Relaxed structures from a DFT study of interstitial Fe near the interface of Si4O5N2 on Si(001)

They can include metastable forms and reference structures, such as a clean host or a free molecule. Learned potentials proposed many of the starting structures, and made any amorphous part.

A periodic cell (FeH6N22O54Si154, charge -2, net moment 4 μB), relaxed in r2SCAN:
237
Lattice="11.5491 0 0 0 11.5491 0 -0.5436 -0.5228 28.8671" pbc="T T T"
O 10.961 7.299 0.112
O 0.398 11.342 0.292
O 3.296 11.371 0.296
O 6.661 6.581 0.483
Si 10.301 11.386 0.502
Si 2.167 3.541 0.646
Si 9.293 3.816 0.564
Si 5.04 7.32 0.622
Si 4.935 11.326 0.616
Si 5.35 3.452 0.759
Si 2.368 7.419 0.962
Si 9.518 7.439 0.952
Si 1.849 11.3 1.114
Fe 3.829 5.556 1.172
Si 6.049 5.43 1.721
Si 9.546 1.77 1.808
O 5.497 8.182 1.92
Si 1.622 5.478 1.988
Si 9.588 9.55 1.961
Si 5.488 1.6 2.081
Si 1.845 1.793 2.216
Si 9.417 5.522 2.226
Si 1.887 9.312 2.299
Si 5.523 9.759 2.306
Si 7.581 1.741 3.259
Si 11.355 1.861 3.397
Si 3.688 5.606 3.445
Si 7.638 9.681 3.376
Si 11.38 5.536 3.499
Si 7.498 5.622 3.514
Si 11.405 9.443 3.478
Si 3.709 1.792 3.609
Si 3.683 9.608 3.74
Si 7.522 7.661 4.731
Si 7.595 -0.048 4.817
Si 7.513 3.645 4.763
Si 3.713 7.53 4.842
Si 11.374 7.516 4.825
Si 11.392 11.438 4.763
Si 11.38 3.674 4.894
Si 3.698 3.763 4.877
Si 3.647 -0.047 5.031
Si 5.661 -0.106 6.215
Si 9.499 -0.094 6.182
Si 1.767 3.696 6.24
Si 5.633 3.693 6.207
Si 9.42 3.691 6.194
Si 1.762 7.551 6.181
Si 5.642 7.576 6.181
Si 9.429 7.561 6.156
Si 1.682 -0.083 6.253
Si 5.651 5.643 7.547
Si 9.429 5.642 7.545
Si 1.723 9.495 7.531
Si 9.458 9.504 7.521
Si 1.728 1.801 7.625
Si 5.623 1.785 7.59
Si 9.462 1.787 7.59
Si 1.752 5.644 7.574
Si 5.618 9.5 7.552
Si 3.684 1.764 8.932
Si 7.533 1.766 8.949
Si 3.702 5.646 8.92
Si 11.364 5.646 8.932
Si 3.654 9.511 8.882
Si 7.542 9.51 8.913
Si 11.372 9.51 8.912
Si 11.37 1.79 8.976
Si 7.536 5.644 8.95
Si 3.659 -0.156 10.3
Si -0.173 -0.145 10.333
Si 7.519 -0.15 10.335
Si -0.171 3.711 10.308
Si 3.685 3.691 10.27
Si 7.521 3.693 10.281
Si -0.169 7.604 10.278
Si 3.661 7.607 10.265
Si 7.532 7.598 10.283
Si 1.773 3.669 11.649
Si 5.597 3.696 11.637
Si 9.435 3.656 11.628
Si 9.464 7.623 11.633
Si 5.585 7.672 11.617
Si 1.763 -0.158 11.705
Si 5.561 -0.151 11.679
Si 9.453 -0.143 11.697
Si 1.749 7.573 11.662
Si 9.478 5.629 12.851
Si 5.536 5.705 12.858
Si 5.554 1.769 13.03
Si 1.75 5.601 12.973
Si 1.744 1.768 13.08
Si 9.437 1.771 13.073
Si 1.799 9.473 13.091
Si 5.608 9.533 13.127
Si 9.441 9.507 13.092
Si 7.512 5.782 14.059
Si -0.218 5.451 14.267
Si 3.688 5.684 14.324
Si 7.469 1.734 14.401
Si -0.158 9.429 14.417
Si -0.191 1.721 14.463
Si 3.672 1.823 14.461
Si 3.701 9.468 14.546
Si 7.546 9.634 14.539
Si 7.312 3.867 15.306
Si -0.137 7.373 15.551
Si 7.513 7.555 15.607
Si -0.201 -0.228 15.832
Si 3.725 -0.094 15.843
Si 3.6 3.819 15.767
Si -0.275 3.627 15.857
Si 3.718 7.483 15.892
Si 7.605 -0.01 16.081
Si 9.049 3.862 16.767
Si 5.609 4.457 16.818
Si 9.47 7.095 16.788
Si 1.672 6.884 16.947
Si 5.764 6.804 16.96
Si 1.733 0.178 17.051
H 1.709 1.675 17.089
Si 1.69 4.384 17.084
Si 5.564 -0.04 17.345
N 9.26 5.436 17.426
Si 9.663 -0.034 17.497
O 8.284 2.774 17.82
O 1.367 7.859 18.252
O 5.349 10.118 18.262
O 6.016 3.96 18.373
N 9.752 7.636 18.438
N 5.629 1.346 18.474
O 6.259 6.992 18.525
O 9.462 10.241 18.492
O 10.218 1.119 18.568
Si 6.878 2.609 18.636
O 1.972 3.71 18.575
Si 9.671 6.006 18.959
Si 1.826 -0.057 19.387
Si 9.367 8.938 19.443
O 11.104 5.434 19.464
O 3.401 8.667 19.623
Si 4.417 9.939 19.605
N 3.54 -0.107 19.666
Si 1.788 8.374 19.715
Si 4.517 1.32 19.835
Si 7.11 7.067 19.903
N 1.023 1.487 19.982
N 7.78 8.668 20.041
Si 10.845 1.321 20.066
O 7.371 2.332 20.147
Si 1.9 3.038 20.052
N 8.45 5.918 20.134
N 1.164 9.989 20.084
N 3.456 2.523 20.614
O 1.325 7.095 20.697
O 7.537 -0.292 20.829
Si 0.409 5.696 20.825
O 10.349 9.025 20.788
O 10.586 -0.005 20.948
O 10.12 2.501 20.922
O 5.405 9.706 20.867
O 1.297 4.295 20.993
H 6.118 6.835 20.951
Si 7.015 9.747 21.112
Si -0.124 10.19 21.211
Si 7.02 1.189 21.266
N 5.341 1.16 21.393
Si 8.976 5.651 21.742
N 10.708 5.855 22.025
H 2.876 0.512 22.13
Si 3.848 1.608 22.12
O 8.592 4.16 22.249
Si 9.224 2.675 22.288
O 7.966 1.658 22.488
O 8.084 6.718 22.566
O 7.368 9.295 22.642
O 0.521 10.365 22.699
O 5.634 7.529 23.345
Si 7.24 7.84 23.366
O 10.138 2.436 23.588
O 3.899 2.043 23.695
H 1.299 4.837 23.66
Si 10.917 6.174 23.71
O 10.772 7.78 23.968
H 7.21 4.313 24.142
Si 0.966 10.873 24.203
N 0.817 5.469 24.284
O 3.183 8.121 24.326
O 2.463 -0.064 24.422
O 9.637 5.57 24.505
Si 4.665 7.519 24.645
O -0.003 0.53 24.651
Si 3.559 1.016 24.962
Si 10.41 1.628 24.96
N 7.107 4.872 24.974
N 7.807 7.704 24.975
O 4.54 5.952 25.125
N 0.837 9.461 25.153
Si 10.856 8.718 25.296
O 4.895 0.209 25.386
Si 8.324 6.026 25.37
O 9.758 9.89 25.404
O 9.12 0.861 25.57
Si 2.164 8.485 25.561
N 5.314 8.562 25.848
Si 5.699 5.086 25.907
Si 1.31 5.528 25.936
O 10.898 2.723 26.023
Si 7 8.715 26.136
N 7.239 10.445 26.068
O 3.059 1.906 26.227
O 1.792 7.046 26.201
Si 8.855 10.954 26.244
O 2.465 4.443 26.285
Si 5.908 -0.143 26.632
O 10.788 7.796 26.606
N 5.1 3.659 26.676
O 2.917 9.335 26.699
Si 3.409 3.328 26.982
N -0.019 5.201 26.979
N 8.776 6.025 27.011
O 6.275 6.093 27.006
O 6.488 1.262 27.198
Si 4.417 9.06 27.215
Si -0.373 3.565 27.364
Si 10.383 6.429 27.398
O 7.329 8.255 27.661
Si 6.126 2.738 27.794
O 9.232 10.974 27.824
N 5.063 10.531 27.872
O 0.844 2.784 28.09
Si 7.445 6.624 28.082
O 7.537 3.374 28.301
O 4.365 7.884 28.295
O 10.02 3.537 28.46
H 1.341 7.243 28.483
N 3.234 3.243 28.757

A periodic cell (FeH6N22O54Si154, net moment 2 μB), relaxed in r2SCAN:
237
Lattice="11.5491 0 0 0 11.5491 0 -0.5436 -0.5228 28.8671" pbc="T T T"
O 10.92 7.263 0.136
O 0.388 11.324 0.295
O 3.296 11.362 0.295
Si 10.291 11.389 0.488
Si 2.12 3.49 0.643
Si 9.299 3.813 0.568
Si 4.936 11.296 0.614
O 6.377 6.409 0.743
Si 4.952 7.309 0.679
Si 5.291 3.392 0.798
Si 2.274 7.393 0.963
Si 9.469 7.412 0.966
Fe 3.664 5.535 1.126
Si 1.845 11.282 1.102
Si 9.546 1.763 1.808
Si 5.857 5.316 1.928
Si 9.554 9.543 1.94
Si 1.514 5.437 1.975
O 5.272 8.156 2.026
Si 5.471 1.541 2.106
Si 1.831 1.761 2.227
Si 9.338 5.501 2.237
Si 1.876 9.308 2.308
Si 5.476 9.743 2.323
Si 7.574 1.718 3.265
Si 11.342 1.848 3.401
Si 3.641 5.633 3.389
Si 7.607 9.64 3.362
Si 11.311 5.536 3.511
Si 11.378 9.425 3.461
Si 3.693 1.777 3.618
Si 7.457 5.562 3.593
Si 3.651 9.64 3.772
Si 7.502 7.635 4.742
Si 7.572 -0.084 4.806
Si 7.523 3.587 4.814
Si 3.693 7.546 4.833
Si 11.349 7.516 4.828
Si 11.368 11.423 4.754
Si 11.365 3.663 4.893
Si 3.704 3.767 4.852
Si 3.612 -0.031 5.066
Si 1.764 3.708 6.221
Si 5.619 3.677 6.218
Si 9.428 3.664 6.224
Si 1.743 7.543 6.179
Si 5.619 7.562 6.182
Si 9.409 7.55 6.163
Si 5.644 11.431 6.215
Si 9.476 11.434 6.175
Si 1.644 -0.085 6.263
Si 1.708 9.489 7.529
Si 9.443 9.492 7.526
Si 1.718 1.809 7.615
Si 5.609 1.769 7.595
Si 9.46 1.76 7.601
Si 1.741 5.642 7.577
Si 5.64 5.633 7.553
Si 9.42 5.631 7.553
Si 5.601 9.488 7.55
Si 3.67 1.755 8.928
Si 7.524 1.759 8.948
Si 3.692 5.64 8.919
Si 11.354 5.642 8.934
Si 3.639 9.505 8.876
Si 7.526 9.499 8.912
Si 11.361 9.499 8.91
Si 11.369 1.788 8.978
Si 7.527 5.636 8.952
Si -0.168 -0.153 10.326
Si 3.65 -0.162 10.294
Si 7.511 -0.155 10.329
Si -0.181 3.708 10.306
Si 3.678 3.683 10.265
Si 7.516 3.686 10.279
Si -0.176 7.6 10.279
Si 3.654 7.604 10.258
Si 7.525 7.591 10.283
Si 1.767 3.666 11.644
Si 5.592 3.692 11.634
Si 9.429 3.655 11.627
Si 9.457 7.618 11.633
Si 5.577 7.669 11.615
Si 1.762 -0.164 11.704
Si 5.555 -0.153 11.673
Si 9.451 -0.144 11.685
Si 1.744 7.569 11.663
Si 9.474 5.625 12.85
Si 5.532 5.703 12.854
Si 5.555 1.766 13.026
Si 1.749 5.596 12.97
Si 1.742 1.765 13.072
Si 9.438 1.769 13.064
Si 1.801 9.469 13.093
Si 5.608 9.531 13.121
Si 9.443 9.506 13.082
Si 7.51 5.784 14.051
Si -0.22 5.445 14.258
Si 3.688 5.683 14.316
Si 7.473 1.732 14.391
Si -0.158 9.428 14.408
Si -0.189 1.718 14.452
Si 3.668 1.822 14.451
Si 3.708 9.469 14.541
Si 7.549 9.638 14.523
Si 7.32 3.867 15.294
Si -0.13 7.372 15.536
Si 7.522 7.561 15.596
Si -0.188 -0.23 15.821
Si 3.731 -0.091 15.835
Si -0.271 3.621 15.85
Si 3.603 3.819 15.757
Si 3.726 7.482 15.882
Si 7.612 -0.003 16.073
Si 9.055 3.865 16.76
Si 5.615 4.456 16.808
Si 9.479 7.095 16.779
Si 1.678 6.891 16.941
Si 1.742 0.177 17.045
Si 5.772 6.81 16.953
H 1.722 1.676 17.061
Si 1.697 4.379 17.082
Si 5.572 -0.029 17.336
N 9.274 5.439 17.412
Si 9.676 -0.034 17.486
O 8.292 2.772 17.801
O 1.367 7.868 18.236
O 5.355 10.121 18.233
O 6.028 3.966 18.358
N 9.77 7.64 18.421
O 10.238 1.122 18.543
N 5.64 1.353 18.462
O 6.271 6.989 18.511
O 9.473 10.24 18.473
Si 6.888 2.614 18.628
O 1.987 3.71 18.565
Si 9.692 6.011 18.947
Si 1.839 -0.052 19.383
O 11.127 5.441 19.446
Si 9.383 8.941 19.431
N 3.554 -0.099 19.647
O 3.411 8.673 19.585
Si 4.424 9.944 19.579
Si 1.801 8.382 19.701
Si 4.53 1.326 19.829
Si 7.127 7.069 19.889
Si 10.861 1.326 20.047
N 1.039 1.49 19.967
Si 1.916 3.041 20.046
N 7.793 8.671 20.019
O 7.383 2.342 20.136
N 8.471 5.923 20.118
N 1.179 9.995 20.081
N 3.473 2.53 20.607
O 1.35 7.101 20.678
O 7.548 -0.285 20.803
Si 0.434 5.704 20.808
O 10.363 9.032 20.777
O 5.413 9.709 20.837
O 10.599 0.002 20.93
O 10.134 2.51 20.892
H 6.133 6.838 20.937
O 1.31 4.298 20.98
Si 7.021 9.756 21.079
Si -0.112 10.198 21.205
Si 7.036 1.195 21.254
N 5.357 1.165 21.385
Si 9 5.653 21.724
N 10.734 5.881 22.007
H 2.891 0.529 22.128
Si 3.868 1.621 22.115
O 8.616 4.163 22.228
Si 9.246 2.679 22.262
O 7.992 1.658 22.471
O 8.089 6.71 22.546
O 7.355 9.296 22.61
O 0.524 10.376 22.701
Si 7.24 7.84 23.32
O 5.641 7.504 23.351
O 10.176 2.442 23.552
O 3.925 2.058 23.694
H 1.199 4.683 23.709
Si 10.959 6.177 23.689
O 10.822 7.763 24.042
H 7.145 4.35 24.215
Si 0.991 10.894 24.195
N 0.852 5.455 24.265
O 3.225 8.14 24.342
O 2.49 -0.048 24.414
O 9.655 5.547 24.433
O 0.032 0.556 24.659
Si 4.698 7.531 24.667
Si 10.442 1.656 24.936
N 7.835 7.733 24.922
Si 3.578 1.034 24.957
N 7.121 4.919 25.049
O 4.582 5.999 25.244
N 0.88 9.492 25.166
Si 8.379 6.062 25.293
Si 10.907 8.744 25.339
O 4.903 0.223 25.404
O 9.787 9.9 25.427
O 9.156 0.895 25.56
Si 2.198 8.499 25.567
Si 1.336 5.532 25.917
N 5.368 8.571 25.864
O 10.903 2.778 25.989
Si 5.737 5.131 26.019
N 7.26 10.509 26.026
Si 7.054 8.787 26.059
O 3.085 1.921 26.233
O 1.797 7.053 26.175
Si 8.882 10.994 26.229
O 2.48 4.449 26.291
Si 5.918 -0.122 26.64
N 5.109 3.694 26.742
O 10.867 7.871 26.692
O 2.96 9.291 26.741
N 8.869 6.089 26.921
Si 3.417 3.338 26.991
N 0.021 5.221 26.993
O 6.472 1.279 27.244
O 6.309 6.081 27.196
Si 4.47 9.039 27.239
Si -0.381 3.586 27.35
Si 10.454 6.467 27.402
O 7.475 8.34 27.568
Si 6.109 2.749 27.848
O 9.224 11.017 27.82
Si 7.615 6.731 27.93
N 5.099 10.52 27.888
O 0.8 2.756 28.09
O 4.445 7.875 28.347
O 7.507 3.392 28.366
O 9.994 3.586 28.437
H 1.322 7.284 28.475
N 3.198 3.237 28.778

A periodic cell (FeH6N22O54Si154, charge -1, net moment 5 μB), relaxed in r2SCAN:
237
Lattice="11.5491 0 0 0 11.5491 0 -0.5436 -0.5228 28.8671" pbc="T T T"
O 10.954 7.24 0.14
O 0.396 11.32 0.276
O 3.291 11.362 0.29
Si 10.301 11.389 0.494
Si 2.113 3.461 0.636
Si 9.304 3.811 0.571
Si 4.997 7.297 0.644
Si 4.931 11.319 0.615
Si 5.253 3.451 0.804
O 6.533 6.566 0.831
Si 2.326 7.444 0.948
Si 9.499 7.413 0.966
Fe 3.699 5.487 1.103
Si 1.842 11.273 1.102
Si 9.55 1.76 1.805
Si 5.892 5.435 1.927
Si 9.562 9.543 1.939
Si 1.592 5.425 1.989
O 5.143 8.184 2
Si 5.472 1.584 2.096
Si 1.825 1.748 2.229
Si 9.372 5.5 2.232
Si 1.858 9.306 2.32
Si 5.459 9.749 2.319
Si 7.577 1.718 3.253
Si 7.6 9.621 3.339
Si 11.34 1.849 3.403
Si 3.717 5.603 3.446
Si 11.339 5.557 3.501
Si 11.37 9.442 3.476
Si 3.692 1.774 3.616
Si 7.501 5.556 3.596
Si 3.644 9.637 3.777
Si 7.513 7.632 4.745
Si 7.522 3.581 4.812
Si 3.701 7.543 4.846
Si 11.354 7.524 4.835
Si 11.36 11.432 4.77
Si 7.564 11.453 4.788
Si 3.704 3.746 4.877
Si 11.377 3.674 4.884
Si 3.607 -0.034 5.071
Si 1.761 3.702 6.234
Si 5.627 3.675 6.226
Si 9.433 3.671 6.214
Si 1.748 7.544 6.185
Si 9.414 7.55 6.17
Si 5.628 7.56 6.188
Si 5.644 11.428 6.212
Si 9.462 11.434 6.175
Si 1.641 -0.084 6.271
Si 1.712 9.488 7.534
Si 9.443 9.495 7.527
Si 1.712 1.806 7.626
Si 5.611 1.765 7.597
Si 9.456 1.763 7.594
Si 1.742 5.641 7.578
Si 5.64 5.631 7.554
Si 9.424 5.63 7.552
Si 5.606 9.489 7.551
Si 3.67 1.754 8.931
Si 7.525 1.761 8.949
Si 3.692 5.64 8.923
Si 11.356 5.639 8.937
Si 3.644 9.503 8.882
Si 7.528 9.502 8.914
Si 11.361 9.501 8.912
Si 11.36 1.783 8.981
Si 7.529 5.636 8.952
Si -0.174 -0.155 10.332
Si 3.651 -0.163 10.298
Si 7.511 -0.154 10.333
Si -0.181 3.705 10.309
Si 3.678 3.683 10.268
Si 7.514 3.687 10.281
Si -0.177 7.598 10.279
Si 3.654 7.601 10.265
Si 7.525 7.592 10.284
Si 1.766 3.663 11.645
Si 5.591 3.693 11.635
Si 9.427 3.653 11.627
Si 9.457 7.618 11.631
Si 5.579 7.668 11.616
Si 1.759 -0.164 11.705
Si 5.555 -0.152 11.675
Si 9.448 -0.146 11.69
Si 1.743 7.569 11.661
Si 9.473 5.626 12.848
Si 5.531 5.703 12.854
Si 5.552 1.767 13.026
Si 1.747 5.595 12.968
Si 1.742 1.763 13.074
Si 9.435 1.768 13.067
Si 1.797 9.468 13.089
Si 5.606 9.532 13.121
Si 9.438 9.504 13.084
Si 7.508 5.783 14.054
Si -0.222 5.446 14.259
Si 3.686 5.683 14.317
Si 7.469 1.733 14.393
Si -0.16 9.427 14.407
Si -0.192 1.718 14.454
Si 3.669 1.822 14.453
Si 3.703 9.468 14.54
Si 7.546 9.635 14.528
Si 7.315 3.866 15.298
Si -0.135 7.372 15.537
Si 7.515 7.558 15.599
Si -0.195 -0.232 15.819
Si 3.728 -0.093 15.833
Si -0.273 3.623 15.849
Si 3.601 3.819 15.759
Si 3.721 7.483 15.883
Si 7.61 -0.008 16.07
Si 9.054 3.864 16.758
Si 5.611 4.457 16.809
Si 9.474 7.096 16.776
Si 1.673 6.889 16.937
Si 1.737 0.178 17.039
Si 5.766 6.806 16.952
H 1.712 1.676 17.072
Si 1.692 4.384 17.076
Si 5.571 -0.034 17.33
N 9.268 5.439 17.414
Si 9.671 -0.036 17.482
O 8.293 2.774 17.808
O 1.363 7.866 18.237
O 5.357 10.121 18.24
O 6.023 3.964 18.363
N 9.764 7.639 18.424
O 10.232 1.118 18.547
N 5.638 1.35 18.459
O 6.262 6.99 18.515
O 9.469 10.242 18.48
Si 6.886 2.613 18.624
O 1.979 3.715 18.564
Si 9.686 6.01 18.945
Si 1.835 -0.053 19.374
O 11.12 5.439 19.449
Si 9.379 8.94 19.431
N 3.549 -0.101 19.647
O 3.407 8.672 19.592
Si 4.421 9.944 19.579
Si 1.797 8.381 19.698
Si 4.527 1.324 19.819
Si 7.121 7.068 19.887
Si 10.858 1.324 20.045
N 1.035 1.49 19.967
Si 1.911 3.041 20.04
N 7.789 8.67 20.023
O 7.378 2.34 20.136
N 8.465 5.922 20.12
N 1.175 9.994 20.077
N 3.469 2.529 20.599
O 1.345 7.101 20.68
O 7.545 -0.288 20.809
Si 0.43 5.703 20.806
O 10.358 9.032 20.779
O 5.408 9.708 20.841
O 10.6 0.003 20.938
O 10.127 2.509 20.888
H 6.133 6.838 20.941
O 1.306 4.297 20.982
Si 7.016 9.753 21.08
Si -0.114 10.196 21.201
Si 7.03 1.193 21.25
N 5.351 1.161 21.378
Si 8.996 5.653 21.723
N 10.728 5.881 22.006
H 2.879 0.531 22.119
Si 3.861 1.618 22.102
O 8.613 4.163 22.231
Si 9.239 2.676 22.257
O 7.983 1.659 22.47
O 8.089 6.709 22.552
O 7.35 9.296 22.614
O 0.526 10.364 22.698
Si 7.24 7.839 23.324
O 5.642 7.495 23.352
O 10.175 2.431 23.542
O 3.925 2.05 23.681
H 1.189 4.683 23.694
Si 10.953 6.178 23.687
O 10.818 7.764 24.041
H 7.14 4.366 24.215
Si 0.997 10.883 24.188
N 0.848 5.454 24.253
O 3.226 8.135 24.34
O 2.502 -0.069 24.4
O 9.652 5.55 24.436
O 0.043 0.55 24.648
Si 4.702 7.534 24.669
Si 3.584 1.023 24.94
Si 10.45 1.649 24.926
N 7.835 7.737 24.928
N 7.12 4.925 25.056
N 0.882 9.485 25.163
O 4.587 6.007 25.26
Si 8.38 6.067 25.303
Si 10.908 8.741 25.341
O 4.919 0.233 25.399
O 9.789 9.899 25.432
O 9.165 0.891 25.557
Si 2.199 8.491 25.566
Si 1.333 5.522 25.905
N 5.37 8.588 25.851
O 10.917 2.776 25.969
Si 5.737 5.131 26.032
N 7.263 10.516 26.041
Si 7.054 8.79 26.067
O 3.071 1.908 26.205
O 1.797 7.042 26.165
Si 8.888 10.994 26.237
O 2.475 4.432 26.264
Si 5.918 -0.113 26.651
N 5.101 3.686 26.732
O 10.871 7.866 26.692
O 2.958 9.283 26.74
N 8.87 6.096 26.927
Si 3.408 3.32 26.967
N 0.02 5.212 26.98
O 6.313 6.05 27.229
Si 4.472 9.046 27.233
O 6.447 1.288 27.282
Si -0.39 3.58 27.337
Si 10.461 6.46 27.405
O 7.456 8.329 27.575
O 9.231 11.022 27.823
Si 6.096 2.771 27.869
N 5.089 10.528 27.884
Si 7.618 6.724 27.959
O 0.77 2.741 28.094
O 4.479 7.866 28.315
O 7.493 3.407 28.384
O 9.966 3.584 28.398
H 1.305 7.287 28.469
N 3.174 3.194 28.736

A periodic cell (FeH6N22O54Si154, charge -2, net moment 2 μB), relaxed in r2SCAN:
237
Lattice="11.5491 0 0 0 11.5491 0 -0.5436 -0.5228 28.8671" pbc="T T T"
O 11.033 7.332 0.134
O 0.414 11.328 0.288
O 3.304 11.361 0.281
Si 10.319 11.408 0.507
Si 2.227 3.557 0.64
Si 9.298 3.875 0.576
O 6.704 7.214 0.628
Si 4.944 11.467 0.566
Si 5.35 8.083 0.707
Si 5.245 3.804 0.776
Si 9.569 7.449 0.961
Si 2.429 7.344 1.086
Si 1.864 11.311 1.107
O 4.115 7.08 1.157
Si 9.591 1.793 1.799
Si 5.535 1.738 1.97
Fe 5.506 5.747 2.048
Si 9.603 9.551 1.964
Si 1.796 5.39 2.145
Si 1.879 1.793 2.209
Si 9.392 5.544 2.249
Si 5.558 9.783 2.182
Si 1.876 9.316 2.281
Si 7.619 1.713 3.234
Si 5.621 3.969 3.155
Si 7.619 9.572 3.34
Si 11.392 1.852 3.398
Si 7.407 5.647 3.443
Si 11.393 5.517 3.47
Si 11.412 9.419 3.487
Si 3.764 1.715 3.577
Si 3.717 5.488 3.552
Si 3.754 9.451 3.644
Si 7.569 3.637 4.753
Si 11.392 7.479 4.822
Si 7.556 7.591 4.754
Si 7.612 11.434 4.756
Si 11.421 11.421 4.754
Si 11.404 3.663 4.897
Si 3.726 7.451 4.887
Si 3.702 11.375 4.946
Si 3.697 3.622 4.974
Si 5.688 3.63 6.227
Si 9.468 3.659 6.218
Si 1.767 7.524 6.199
Si 5.672 7.528 6.196
Si 9.459 7.541 6.17
Si 1.739 11.411 6.207
Si 5.69 11.39 6.181
Si 9.51 11.41 6.152
Si 1.743 3.641 6.296
Si 1.736 9.471 7.532
Si 5.641 9.463 7.543
Si 9.489 9.48 7.527
Si 1.744 1.725 7.625
Si 5.652 1.722 7.588
Si 9.495 1.739 7.579
Si 1.76 5.614 7.591
Si 5.669 5.591 7.559
Si 9.461 5.615 7.553
Si 3.705 1.72 8.921
Si 7.564 1.716 8.938
Si -0.169 5.626 8.945
Si 3.718 5.616 8.92
Si 7.561 5.61 8.947
Si -0.155 9.489 8.922
Si 3.673 9.484 8.871
Si 7.563 9.477 8.906
Si -0.158 1.718 8.977
Si 7.543 -0.185 10.332
Si -0.153 3.666 10.285
Si 3.702 3.653 10.256
Si 7.542 3.653 10.264
Si -0.151 7.583 10.284
Si 3.675 7.583 10.255
Si 7.551 7.567 10.277
Si 3.673 11.361 10.296
Si -0.154 -0.187 10.357
Si 1.788 3.639 11.636
Si 9.455 3.623 11.612
Si 5.616 3.667 11.623
Si 5.6 7.649 11.609
Si 9.479 7.601 11.634
Si 1.785 -0.188 11.713
Si 5.579 -0.176 11.671
Si 9.467 -0.176 11.704
Si 1.766 7.553 11.665
Si 9.492 5.599 12.836
Si 5.55 5.681 12.844
Si 5.572 1.746 13.022
Si 1.766 5.573 12.962
Si 1.758 1.745 13.073
Si 9.45 1.748 13.064
Si 1.816 9.448 13.1
Si 5.625 9.511 13.12
Si 9.454 9.479 13.095
Si 7.527 5.763 14.042
Si -0.207 5.432 14.251
Si 3.704 5.662 14.31
Si -0.179 1.704 14.45
Si 7.485 1.718 14.392
Si 3.684 1.805 14.449
Si -0.145 9.411 14.416
Si 3.722 9.45 14.541
Si 7.559 9.617 14.53
Si 7.327 3.853 15.294
Si -0.126 7.354 15.541
Si 7.529 7.538 15.594
Si -0.186 -0.24 15.824
Si 3.737 -0.108 15.832
Si -0.268 3.61 15.843
Si 3.611 3.802 15.757
Si 3.735 7.464 15.878
Si 7.615 -0.019 16.073
Si 9.06 3.857 16.76
Si 5.619 4.445 16.805
Si 9.482 7.079 16.785
Si 1.685 6.876 16.938
Si 1.746 0.176 17.038
Si 5.777 6.795 16.952
H 1.735 1.675 17.052
Si 1.696 4.371 17.07
Si 5.573 -0.046 17.334
N 9.27 5.426 17.428
Si 9.673 -0.036 17.485
O 8.292 2.762 17.797
O 1.377 7.845 18.24
O 5.351 10.113 18.245
N 5.638 1.346 18.449
O 6.03 3.958 18.359
N 9.754 7.634 18.427
O 10.226 1.13 18.54
O 6.268 6.985 18.513
O 9.467 10.238 18.473
Si 6.888 2.604 18.621
O 1.964 3.714 18.562
Si 9.671 6.007 18.964
Si 1.828 -0.05 19.374
Si 9.368 8.939 19.432
O 11.104 5.441 19.47
N 3.544 -0.101 19.639
O 3.4 8.672 19.606
Si 4.416 9.943 19.589
Si 1.788 8.376 19.705
Si 4.523 1.326 19.809
Si 7.111 7.074 19.9
Si 10.842 1.333 20.048
N 1.022 1.492 19.967
Si 1.899 3.045 20.041
N 7.778 8.677 20.024
O 7.387 2.333 20.127
N 8.45 5.929 20.135
N 1.161 9.994 20.057
N 3.462 2.534 20.576
O 1.323 7.104 20.691
O 7.537 -0.284 20.806
Si 0.405 5.705 20.835
O 10.353 9.029 20.772
O 5.404 9.714 20.849
O 10.565 -0.004 20.901
O 10.123 2.511 20.913
H 6.11 6.848 20.941
O 1.296 4.3 20.984
Si 7.014 9.757 21.097
Si -0.128 10.206 21.186
Si 7.029 1.197 21.251
N 5.349 1.177 21.362
Si 8.972 5.669 21.751
N 10.704 5.875 22.033
H 2.892 0.529 22.093
Si 3.855 1.631 22.086
O 8.585 4.173 22.237
Si 9.227 2.694 22.284
O 7.977 1.664 22.471
O 8.077 6.742 22.561
O 7.358 9.313 22.625
O 0.527 10.429 22.656
O 5.63 7.53 23.33
Si 7.229 7.863 23.363
O 3.893 2.099 23.642
O 10.141 2.48 23.585
H 1.243 4.844 23.699
Si 10.901 6.22 23.721
O 10.73 7.824 23.967
H 7.174 4.399 24.218
Si 0.972 10.93 24.166
N 0.82 5.551 24.285
O 3.181 8.138 24.282
O 2.479 -0.023 24.365
O 9.616 5.615 24.511
O 0.014 0.59 24.627
Si 4.668 7.568 24.639
Si 3.552 1.081 24.918
Si 10.442 1.694 24.969
N 7.792 7.775 24.973
N 7.098 4.96 25.052
N 0.817 9.505 25.084
O 4.559 6.038 25.207
Si 10.84 8.777 25.286
O 4.919 0.334 25.36
Si 8.328 6.106 25.405
O 9.748 9.954 25.394
Si 2.152 8.546 25.496
O 9.161 0.938 25.605
N 5.315 8.676 25.784
Si 1.315 5.602 25.943
O 10.95 2.799 26.009
Si 5.693 5.148 26.002
O 2.993 1.971 26.142
Si 6.993 8.824 26.113
N 7.242 10.561 26.059
O 1.796 7.13 26.2
O 2.448 4.5 26.282
Si 8.869 11.024 26.252
O 2.896 9.512 26.543
Si 5.921 -0.006 26.623
O 10.811 7.881 26.617
N 5.072 3.692 26.677
Si 3.381 3.351 26.963
N -0.023 5.277 26.975
N 8.77 6.164 27.035
Si 4.375 9.242 27.096
O 6.248 6.063 27.19
O 6.454 1.371 27.279
Si -0.382 3.644 27.369
Si 10.388 6.51 27.406
O 7.302 8.368 27.638
N 5.039 10.654 27.815
O 9.245 10.999 27.83
Si 6.079 2.853 27.888
O 0.764 2.841 28.166
Si 7.411 6.768 28.16
O 4.222 8.066 28.165
O 7.508 3.451 28.373
O 9.962 3.646 28.409
H 1.601 6.978 28.523
N 3.2 3.185 28.685
